Crystal; System; Theory; Remark; Result
bare Ta(110) substrate; ordered monolayer of the carboxylic acid C12H25NO2 (R-COOH → RCOO* + ½ H2, R = 11-aminoundecyl), areal density 5.21 nm⁻², 2-molecule supercell; optB88-vdW on rev-vdW-DF2 geometries; "not checked against measurements; a carboxylate has bent over, and binds through its carbon too"; energy of reaction per attached molecule starting from the unfunctionalised substrate and the gas (negative if downhill) -4.49 eV
4H-SiC(0001) with one OH on every top-layer Si atom; ordered monolayer of the silanetriol C10H7F17O3Si (O-H* + R-Si(OH)3 → O-Si(OH)2R* + H2O, R = 1H,1H,2H,2H-perfluorodecyl), areal density 3.49 nm⁻², 2-molecule supercell; BEEF-vdW on rev-vdW-DF2 geometries; "not checked against measurements; on the hexagonally stacked one of this polytype's two terraces; the silanes aren't cross-linked"; energy of reaction per attached molecule starting from the unfunctionalised substrate and the gas (negative if downhill) -0.90 eV
bare W(110) substrate; ordered monolayer of the phosphonic acid C7H9O3P (R-PO(OH)2 → RPO3H* + ½ H2, R = benzyl), areal density 4.04 nm⁻², 2-molecule supercell; rev-vdW-DF2; not checked against measurements; "energy of reaction per attached molecule starting from the unfunctionalised substrate and the gas (negative if downhill) -3.10 eV; grafting energy per unit area from the vapour onto the ungrafted surface (negative = favourable) -12.5 eV/nm²; WF of the uncoated surface 5.07 eV"
clean (100) facet of TiC; ordered monolayer of the phosphonic acid C4H11O3P (R-PO(OH)2 → RPO3H* + ½ H2, R = butyl), areal density 3.57 nm⁻², 1-molecule supercell; rev-vdW-DF2; not checked against measurements; "energy of reaction per attached molecule starting from the unfunctionalised substrate and the gas (negative if downhill) -2.06 eV; grafting energy per unit area from the vapour onto the ungrafted surface (negative = favourable) -7.4 eV/nm²; WF of the uncoated surface 4.68 eV"
bare Ni(111) substrate; ordered monolayer of the carboxylic acid C7H5F9O2 (R-COOH → RCOO* + ½ H2, R = 1H,1H,2H,2H-perfluorohexyl), areal density 3.21 nm⁻², 1-molecule supercell; rev-vdW-DF2; not checked against measurements; "energy of reaction per attached molecule starting from the unfunctionalised substrate and the gas (negative if downhill) -1.23 eV; grafting energy per unit area from the vapour onto the ungrafted surface (negative = favourable) -4.0 eV/nm²; WF of the uncoated surface 5.36 eV"
bare Ag(111) substrate; ordered monolayer of the amine C18H39N (R-NH2 → RNH2*, R = octadecyl), areal density 3.97 nm⁻², 2-molecule supercell; BEEF-vdW on rev-vdW-DF2 geometries; "not checked against measurements; not every molecule is bonded to the surface"; energy of reaction per attached molecule starting from the unfunctionalised substrate and the gas (negative if downhill) -1.24 eV
bare wurtzite ZnO(10-10); ordered monolayer of the thiol C6H6S (R-SH → RS* + H*, R = phenyl, H* on a surface anion), 2.98 molecules per nm², 1 per cell; optB88-vdW on rev-vdW-DF2 geometries; not checked against measurements; energy of reaction per attached molecule starting from the unfunctionalised substrate and the gas (negative if downhill) -2.47 eV
clean rutile SnO2(110); ordered monolayer of the phosphonic acid C6H2F5O3P (R-PO(OH)2 → RPO3H* + H*, R = pentafluorophenyl, H* on a surface anion), areal density 1.86 nm⁻², 2-molecule supercell; rev-vdW-DF2; "not checked against measurements; sensitive to the slab's thickness; protons moved, so the layer isn't quite the equation's product"; "energy of reaction per attached molecule starting from the unfunctionalised substrate and the gas (negative if downhill) -4.02 eV; grafting energy per unit area from the vapour onto the ungrafted surface (negative = favourable) -7.5 eV/nm²"
bare hexagonal La2O3(0001); ordered monolayer of the thiol C8H18S (R-SH → RS* + H*, R = octyl, H* on a surface anion), 4.99 molecules per nm², 2 per cell; BEEF-vdW on rev-vdW-DF2 geometries; "not checked against measurements; includes a rearrangement of the surface"; energy of reaction per attached molecule starting from the unfunctionalised substrate and the gas (negative if downhill) -0.72 eV
clean (10-10) facet of AlN; ordered monolayer of the thiol C11H22S (R-SH → RS* + H*, R = undec-10-enyl, H* on a surface anion), areal density 3.24 nm⁻², 1-molecule supercell; rev-vdW-DF2; not checked against measurements; "energy of reaction per attached molecule starting from the unfunctionalised substrate and the gas (negative if downhill) -3.83 eV; grafting energy per unit area from the vapour onto the ungrafted surface (negative = favourable) -12.4 eV/nm²"
bare Pt(111) substrate; ordered monolayer of the carboxylic acid C12H24O2 (R-COOH → RCOO* + ½ H2, R = undecyl), areal density 5 nm⁻², 1-molecule supercell; rev-vdW-DF2; not checked against measurements; "energy of reaction per attached molecule starting from the unfunctionalised substrate and the gas (negative if downhill) -1.08 eV; grafting energy per unit area from the vapour onto the ungrafted surface (negative = favourable) -5.4 eV/nm²; WF of the uncoated surface 5.98 eV"
clean (10-10) facet of GaN; ordered monolayer of the alcohol C4H10O (R-OH → RO* + H*, R = butyl, H* on a surface anion), areal density 4.06 nm⁻², 2-molecule supercell; rev-vdW-DF2; not checked against measurements; "energy of reaction per attached molecule starting from the unfunctionalised substrate and the gas (negative if downhill) -2.68 eV; grafting energy per unit area from the vapour onto the ungrafted surface (negative = favourable) -10.9 eV/nm²"
diamond(111), with one H on each top C atom; ordered monolayer of the alkyne C10H18 (C-H* + R-C≡CH → C-CH=CHR*, R = octyl), 3.65 molecules per nm², 1 per cell; rev-vdW-DF2; not checked against measurements; "energy of reaction per attached molecule starting from the unfunctionalised substrate and the gas (negative if downhill) -1.83 eV; grafting energy per unit area from the vapour onto the ungrafted surface (negative = favourable) -6.7 eV/nm²"
H-capped Ge(111) (every first-layer Ge bearing a single H); ordered monolayer of the alkene C14H28 (Ge-H* + R-CH=CH2 → Ge-CH2CH2R*, R = dodecyl), areal density 4.81 nm⁻², 2-molecule supercell; r²SCAN+rVV10 on rev-vdW-DF2 geometries; not checked against measurements; energy of reaction per attached molecule starting from the unfunctionalised substrate and the gas (negative if downhill) -2.44 eV
bare tetragonal SrTiO3(001), TiO2-ended; ordered monolayer of the alcohol C10H5F17O (R-OH → RO* + H*, R = 1H,1H,2H,2H-perfluorodecyl, H* on a surface anion), areal density 2.2 nm⁻², 2-molecule supercell; r²SCAN+rVV10 on rev-vdW-DF2 geometries; not checked against measurements; energy of reaction per attached molecule starting from the unfunctionalised substrate and the gas (negative if downhill) -2.45 eV
bare monoclinic HfO2(001); ordered monolayer of the sulfonic acid C10H5F17O3S (R-SO3H → RSO3* + H*, R = 1H,1H,2H,2H-perfluorodecyl, H* on a surface anion), 3.79 molecules per nm², 1 per cell; rev-vdW-DF2; "not checked against measurements; the surface may rebuild to a lower form"; "energy of reaction per attached molecule starting from the unfunctionalised substrate and the gas (negative if downhill) -3.56 eV; grafting energy per unit area from the vapour onto the ungrafted surface (negative = favourable) -13.5 eV/nm²"
bare WC(0001), ending in W; ordered monolayer of the amine C12H27N (R-NH2 → RNH2*, R = dodecyl), areal density 5.47 nm⁻², 2-molecule supercell; optB88-vdW on rev-vdW-DF2 geometries; not checked against measurements; energy of reaction per attached molecule starting from the unfunctionalised substrate and the gas (negative if downhill) -2.34 eV
bare β-Ga2O3(010); ordered monolayer of the sulfonic acid C4H10O3S (R-SO3H → RSO3* + H*, R = butyl, H* on a surface anion), 2.91 molecules per nm², 2 per cell; optB88-vdW on rev-vdW-DF2 geometries; "not checked against measurements; the uncoated surface has a lower, rebuilt form"; energy of reaction per attached molecule starting from the unfunctionalised substrate and the gas (negative if downhill) -3.46 eV
bare Ru(0001) substrate; ordered monolayer of the alkyne C12H5F17 (R-C≡CH → RCC* + ½ H2, R = 1H,1H,2H,2H-perfluorodecyl), areal density 2.65 nm⁻², 1-molecule supercell; BEEF-vdW on rev-vdW-DF2 geometries; not checked against measurements; "energy of reaction per attached molecule starting from the unfunctionalised substrate and the gas (negative if downhill) -2.83 eV; WF of the uncoated surface 5.24 eV"
bare rutile TiO2(110); ordered monolayer of the carboxylic acid C12H24O2 (R-COOH → RCOO* + H*, R = undecyl, H* on a surface anion), 3.49 molecules per nm², 2 per cell; optB88-vdW on rev-vdW-DF2 geometries; "not checked against measurements; sensitive to the slab's thickness"; energy of reaction per attached molecule starting from the unfunctionalised substrate and the gas (negative if downhill) -2.89 eV
bare Al(111); ordered monolayer of the alcohol C8H18O (R-OH → RO* + ½ H2, R = octyl), 4.15 molecules per nm², 2 per cell; r²SCAN+rVV10 on rev-vdW-DF2 geometries; "not checked against measurements; a thicker slab binds a little more weakly"; energy of reaction per attached molecule starting from the unfunctionalised substrate and the gas (negative if downhill) -1.65 eV
bare Rh(111); ordered monolayer of the carboxylic acid C12H24O3 (R-COOH → RCOO* + ½ H2, R = 11-hydroxyundecyl), 5.36 molecules per nm², 1 per cell; BEEF-vdW on rev-vdW-DF2 geometries; not checked against measurements; "energy of reaction per attached molecule starting from the unfunctionalised substrate and the gas (negative if downhill) -1.30 eV; WF of the uncoated surface 5.36 eV"
bare Ir(111); ordered monolayer of the amine C10H6F17N (R-NH2 → RNH2*, R = 1H,1H,2H,2H-perfluorodecyl), 3.14 molecules per nm², 2 per cell; r²SCAN+rVV10 on rev-vdW-DF2 geometries; "not checked against measurements; a thicker slab probably binds a little more strongly"; energy of reaction per attached molecule starting from the unfunctionalised substrate and the gas (negative if downhill) -2.22 eV
bare Cu(110) substrate; ordered monolayer of the carboxylic acid C9H18O2 (R-COOH → RCOO* + ½ H2, R = octyl), areal density 3.72 nm⁻², 1-molecule supercell; BEEF-vdW on rev-vdW-DF2 geometries; "not checked against measurements; a thicker slab binds a little more weakly"; energy of reaction per attached molecule starting from the unfunctionalised substrate and the gas (negative if downhill) -1.47 eV